1. uncovered (100) face of copper, surface Cu atom (bonded to H and 8 Cu, and to Si of the adsorbate; 0.1 Å above the adsorbate-free surface's top heavy atom; one of 3 alike) beside reacted trisilylamine (split into H8NSi3 (on Cu) and H (on Cu)), areal coverage of 0.99 per square nanometer: r²SCAN ΔSCF on r²SCAN+rVV10 geometries (remark: its lab check passed, but had no case like this; other products may be lower) Cu 2p3/2 binding energy (referenced to the Fermi level, calibrated to one measured line) 933.01 eV, ΔBE(Cu 2p3/2) vs. the substrate peak 0.20 eV, Cu 2p3/2 initial-state shift vs. the substrate line 0.10 eV, ΔBE_final(Cu 2p3/2) vs. substrate peak 0.10 eV